First-principles data

With PBEsol, we obtain for Ti2VB2 in P4/mbm an electrical resistivity at 300 K of 23.4 μΩ-cm.